First-principles data

The removal of one surface atom as IrCl(g) on Ir(111), with a quarter layer of O in fcc hollows (2×2), after adsorbing 7.9 Cl per nm² (1.02 nm² cell) was studied in RPBE//r2SCAN+rVV10 (remark: not checked against measurements; an upper bound), where its E_removal (easiest site found, any ligands from the surface) equals 3.72 eV. Within DFT (r2SCAN), substitutional N on the O site in amorphous In-Ga-O (In:Ga = 3:1) (at an O site originally bonded to Ga at 1.93 Å, Ga at 1.93 Å, In at 2.13 Å, Fermi level at the conduction band minimum, against ½N2 and ½O2) (remark: a learned potential made the glass; not checked against measurements, and a related check on crystals missed; one site in one model) is found to have an E_form, charge state +1 of 4.41 eV and an E_form, charge state -1 of 4.04 eV. Within ωB97X-D3(BJ), gaseous GeH3CH3 is found to have a permanent electric dipole moment (μ) of 0.73 D. Within DFT (r2SCAN), an O atom (bonded to 2 In and 1 Ga; 3.41 Å from the defect) at an O vacancy (charge +2; the missing O was bonded to 1 In, 1 Ga and 1 Zn; nearest metals Ga at 2.1 Å, In at 2.4 Å, Zn at 2.4 Å, Zn at 2.8 Å and In at 3.2 Å) in amorphous InGaZnO4 of low density (5.24 g/cm³) (remark: not checked against measurements; a learned potential made the glass; without the cell's charged background, about 0.2 eV higher per unit of positive charge; with the core hole its sign may differ) is found to have an initial-state ΔBE(O 1s) vs. the O mean in the defect-free film of -0.34 eV and a change in the atom's initial-state O 1s binding energy on introducing the defect of -0.01 eV. The reaction WF6 → WF5* + F* at a full inhibitor layer of aniline (bound by aniline + OH* → C6H6N* + H2O; 4.5 per nm²), less one molecule per cell, on a-Al2O3 with an OH site density of 7.2 sites/nm² (1.11 nm² cell, gas at 10 Pa) was studied in transition-state theory on optB88-vdW//r2SCAN+rVV10 (remark: not checked against measurements; an unconfirmed saddle; one patch of a glass that a learned potential made; the product can fall back, so it assumes a further step that takes 1 s; the slab has a lower form; with estimated vibrations), where its log10 of the net rate per site in s⁻¹ at 250 °C, for this reaction in the absence of competing ones equals -11.2, its log10 of the net rate per site in s⁻¹ at 400 °C, for this reaction in the absence of competing ones equals -10.8 and its log10 of the net rate per site in s⁻¹ at 550 °C, for this reaction in the absence of competing ones equals -11.2. The etch reaction MgF2(s) + 2 PMe3(g) → MgF2(PMe3)2(g) of MgF2 (bulk) (P42/mnm) was studied in ωB97M-V//r2SCAN+rVV10 (remark: only r2SCAN+rVV10 has a lab check's verdict), where its energy change of the overall reaction per etched atom equals 2.38 eV. Within transition-state theory with Eckart tunneling on ωB97M-V//ωB97X-D3(BJ), the gas-phase reaction CH3CH2SH + Si(OH)(OSiH3)3 → H2O + Si(OSiH3)3(SCH2CH3) (second reactant: a molecular model of a lone silanol; surface modeled: silica) (remark: not checked against measurements) is found to have a log10(k∞/cm³ molecule⁻¹ s⁻¹) at 100 °C of -37.0, a log10(k∞/cm³ molecule⁻¹ s⁻¹) at 200 °C of -32.8, a log10(k∞/cm³ molecule⁻¹ s⁻¹) at 300 °C of -30.0 and a log10(k∞/cm³ molecule⁻¹ s⁻¹) at 400 °C of -28.0. the reaction C2H5* → CH3* + CH2* on Si-terminated CoSi2(111) was studied in RPBE//rev-vdW-DF2 (remark: not checked against measurements), where its energy change of the surface reaction, each species adsorbed on its own equals 0.28 eV. CH2C(CH)CH2 adsorbed on Ru(0001) precovered with 12.6 O per nm² (1.59 nm² cell) was studied in r2SCAN+rVV10//rev-vdW-DF2 (remark: the same calculation in rev-vdW-DF2 missed its lab check on clean surfaces), where its E_form using CH4 gas and H2 gas as references equals 4.79 eV. (cyclopentadienyl)tris(dimethylamido)hafnium adsorbed on a full inhibitor layer of trimethoxy(propyl)silane (bound by Si(nPr)(OMe)3 + H* → SiC5H13O2* + CH4O; 2.8 per nm²), less one molecule per cell, on a-SiO2 with an OH site density of 4.1 sites/nm² (1.45 nm² cell, gas at 10 Pa) was studied in transition-state theory on HSE06-D3(BJ)//r2SCAN+rVV10 (remark: not checked against measurements; one patch of a glass that a learned potential made; the adsorbed precursor has a lower state, perhaps behind a barrier; the slab has a lower form; with estimated vibrations), where its log10 of the equilibrium fractional coverage by the intact molecule at 250 °C, ignoring reactions equals -6.9. An N atom (bonded to 3 F, and to Ti of the surface) of intact adsorbed NF3 on pristine C54 TiSi2(001) (coverage 0.64 per nm²) was studied in RPBE ΔSCF on r2SCAN+rVV10 geometries (remark: not checked against measurements; the thin slab distorts; the surface is metastable, as it has a lower form; at best metastable, as a reacted form is lower), where its work-function-corrected N 1s binding energy shift vs. N with 3 bonded F neighbours in NF3 vapour (Φ of the adsorbate-free surface added) equals -5.39 eV. the dissociation of adsorbed Al(N(CH3)2)(Me-amd) into Al(N(CH3)2)* and Me-amd* on Al/Co-terminated CoAl(110) (Me-amd: N,N'-dimethylacetamidinate) was studied in rev-vdW-DF2, where its breaking Al-N bond distance at the TS equals 2.40 Å, its magnitude of the imaginary frequency at the transition state in the rigid-slab approximation equals 24 cm^-1, its total net Bader charge of the adsorbed species in the TS geometry equals 0.22 e and its change in forward activation energy on including zero-point energy equals -0.04 eV. Te_S in free-standing monolayer 1T-HfS2 was studied in hybrid DFT (HSE06) (remark: not checked against measurements), where its neutral-defect formation energy with μ_Te from solid Te and μ_S from α-S equals 1.21 eV. the reaction Ru(acac)(CO)2* → Ru(CO)2* + acac* on Al-terminated RuAl(100) (acac: acetylacetonate) was studied in rev-vdW-DF2 (remark: an earlier saddle may be higher), where its breaking Ru-O bond distance at the TS equals 3.37 Å, its magnitude of the imaginary frequency at the transition state in the rigid-slab approximation equals 26 cm^-1, its total net Bader charge of the adsorbed species in the TS geometry equals -3.01 e and its change in forward activation energy on including zero-point energy equals -0.03 eV. gaseous Sc(SH)2 (name: bis(sulfanyl)scandium) was studied in binary-encounter-Bethe (BEB) theory on Hartree-Fock orbitals with an ωB97M-V threshold (remark: not checked against measurements; Hartree-Fock's electronic state may differ from DFT's), where its maximum total electron-impact ionization cross section equals 12.4 Å² and its electron energy at the ionization cross section maximum equals 60 eV. A Zn atom (neighbours O at 1.92, 1.96, 1.97 and 2.08 Å; nearest metal In at 2.89 Å; 2.33 Å from the defect) at interstitial H (charge +1; as a hydroxyl; nearest metals Zn at 2.3 Å, Zn at 2.4 Å, Zn at 2.5 Å, Zn at 2.6 Å and In at 2.7 Å) in amorphous In-Ga-Zn-O (In:Ga:Zn = 1:1:4) was studied in DFT (r2SCAN) (remark: not checked against measurements; a learned potential made the glass; without the cell's charged background, about 0.2 eV higher per unit of positive charge; with the core hole its sign may differ), where its initial-state ΔBE(Zn 1s) vs. the Zn mean in the defect-free film equals 0.16 eV and its change in the atom's initial-state Zn 1s binding energy on introducing the defect equals 0.47 eV. Within rev-vdW-DF2, the Zn_Ta defect 3.3 Å beneath the Si-terminated (10-12) surface of TaSi2 is found to have a Zn height above the topmost atoms of the clean surface of -3.35 Å, a Zn displacement from the ideal lattice site of 0.19 Å, a distance between Zn and the closest Si atom of 2.51 Å, an atoms-in-molecules (AIM) charge of zinc of 0.22 e and a Δr_max (host atoms) of 0.20 Å. Within r2SCAN-D4/SMD//B3LYP-D4, the aqueous cleavage of the Si-H bond of Si-H at a corner of a ten-atom cage cut from silicon and capped with H, as on a (111) face (a cluster model of silicon) by HF (3 further explicit waters, etchant at 1 mol/L, direct path with no adduct) (remark: this method missed its lab check; the change with temperature is unreliable) is found to have a log10(k_Eyring/s⁻¹) per bond at 80 °C with 1 mol/L etchant of -4.3. Within RPBE//rev-vdW-DF2, c-[CCHCHCHCH]* → CHCHCHCHC* on Rh(111) (remark: not checked against measurements) is found to have an energy change of the surface reaction, each species adsorbed on its own of -0.50 eV. Within hybrid DFT (HSE06), Li2CuSn (F-43m) (r2SCAN structure) is found to have a ρ₀λ product (constant mean free path approximation) of 11.1 ×10⁻¹⁶ Ω m². wurtzite AlN with In on 25% of the cation sites, with the dopants filling whole columns along c (stress-free, Al36In12N48 cell, single domain) was studied in DFT (r2SCAN) (remark: not checked against measurements), where its elastic tensor component C11 equals 344 GPa, its elastic tensor component C12 equals 132 GPa, its elastic tensor component C13 equals 102 GPa, its elastic tensor component C33 equals 343 GPa and its elastic tensor component C44 equals 98 GPa. a Si vacancy close to the Si(001)/SiO2 interface in model no. 3 (4.8 Å into the Si from interface 2, at a site bonded to 4 Si, Fermi level at the VBM of Si, against Si) was studied in DFT (r2SCAN) (remark: one site in one model; a nearby site is lower; a lower state of another sort isn't counted; not checked against measurements), where its E_form(q = 0) equals 3.29 eV. The etch step HF(g) → F (on 1 Ti) + H (on 1 O) (HF splitting its H-F bond, starting over Ti and O) on bare tetragonal SrTiO3(001), TiO2-ended (1.21 nm² cell) was studied in ωB97M-V//r2SCAN+rVV10 (remark: not checked against measurements), where its ΔE from the separated reactants to the product equals -2.07 eV. C at the Σ3 (112)[1-10] symmetric tilt grain boundary in fcc Cu (one solute atom per 0.63 nm²) was studied in DFT (PBEsol) (remark: only its sign in r2SCAN was checked against measurements), where its Rice-Wang ΔW_sep per solute, most favorable free-surface site on either side of the fracture (< 0 embrittling) equals -0.13 eV. Within harmonic transition-state theory on RPBE//rev-vdW-DF2, the reaction Mo(EtCp)* → Mo(cyclo[C(CH2CH2)CHCHCHCH])* + H* on Mo(110) is found to have a log10(k1/s⁻¹), forward step, T = 200 °C of 4.5, a log10(k1/s⁻¹), forward step, T = 300 °C of 5.9, a log10(k1/s⁻¹), forward step, T = 400 °C of 6.9 and a log₁₀(k_−1/s⁻¹), reverse step, per site with θ = 1 for each reacting adsorbate, T = 300 °C of 4.1. CH3CH2CH2CH3* → CH3CH2CH2CH2* + H* on the Si-terminated NbSi2(10-12) surface was studied in rev-vdW-DF2 (remark: not checked against measurements), where its energy change of the surface reaction, each species adsorbed on its own equals -0.35 eV. An O atom (bonded to 3 Hf at 2.03 to 2.57 Å and 1 Ti at 2.16 Å; 2.4 Å into the monoclinic HfO2(001) from the electrode's outer plane) in a stack of m-HfO2(001) with TiN(111) top and bottom electrodes was studied in r2SCAN ΔSCF (remark: atoms' shifts narrowly missed their lab check; one small model of the interface; the oxide's binding energies are probably too high), where its O 1s CEBE (zero at EF, scale calibrated to one measured line) equals 530.81 eV. The etch step (*Si)2(*SiH)SiF + H2O(g) → (*Si)2SiF(OH) + *SiH2 (H2O breaking the Si-Si dimer bond) on Si(100)-(2×1), with one H on each dimer atom (1.18 nm² cell) was studied in ωB97M-V//r2SCAN+rVV10 with a CCSD(T) cluster correction (remark: r2SCAN+rVV10 missed its lab check on barriers), where its reaction barrier with respect to the adsorbed reactant equals 1.26 eV, its ΔETS (relative to the separated reactants) equals 0.98 eV, its activation barrier in the reverse direction equals 2.15 eV and its overall barrier height, max(Ej − Ei) for state j after state i equals 1.26 eV. Within transition-state theory on r2SCAN+rVV10 (no better than guessing on published processes), the initial uptake of tricarbonyl(1,3-cyclohexadiene)ruthenium after the inhibitor pyridine (100 Pa; a full layer wherever it stays) on uncovered TiN(100) vs. amorphous Si3N4 functionalized with NH2 at 4.3/nm² and NH at 4.3/nm² (precursor at 10 Pa) (remark: this method missed its lab check on sticking probabilities; first steps on ideal surfaces, not a film's selectivity; one patch of a glass that a learned potential made; the limits are for a further step that takes 1 s or no time; the slab has a lower form; this approach missed its lab check on selectivity; uptake on TiN(100) is rough) is found to have a lower bound on log₁₀(r_TiN(100)/r_Si3N4) at 150 °C of -16.5, a lower bound on log₁₀(r_TiN(100)/r_Si3N4) at 250 °C of -16.1, a lower bound on log₁₀(r_TiN(100)/r_Si3N4) at 350 °C of -15.9, an upper end of the estimated range of log10 of the TiN(100)-to-Si3N4 uptake rate ratio at 150 °C of -11.5, an upper end of the estimated range of log10 of the TiN(100)-to-Si3N4 uptake rate ratio at 250 °C of -9.7 and an upper end of the estimated range of log10 of the TiN(100)-to-Si3N4 uptake rate ratio at 350 °C of -8.5. Within HSE06-D3(BJ)//r2SCAN+rVV10, tetrakis(dimethylamido)hafnium adsorbed on a full inhibitor layer of acetic acid (bound by AcOH + OH* → C2H3O2* + H2O; 4.1 per nm²), less one molecule per cell, on amorphous MoO3 with 4.1 OH per nm² (a model of molybdenum's native oxide) (1.46 nm² cell) (remark: not checked against measurements; a structure isn't fully relaxed; its electronic state is in doubt; one patch of a glass that a learned potential made; the reference layer relaxed to a lower form) is found to have a molecular adsorption energy (negative if bound) of -1.86 eV. Within optB88-vdW//rev-vdW-DF2, the surface reaction C2H5_ads → C2H4_ads + H_ads on Al3Sc(111), Al/Sc termination (remark: the same calculation in rev-vdW-DF2 missed its lab check) is found to have a forward activation barrier from the adsorbed reactant of 0.80 eV. Within rev-vdW-DF2, MoOI4* → MoOI3* + I* on the Si-terminated Mo3Si(110) surface is found to have a breaking Mo-I bond distance at the TS of 3.49 Å, a magnitude of the imaginary frequency at the transition state in the rigid-slab approximation of 45 cm^-1, a total net Bader charge of the adsorbed species in the TS geometry of -1.77 e and a change in forward activation energy on including zero-point energy of 0.00 eV.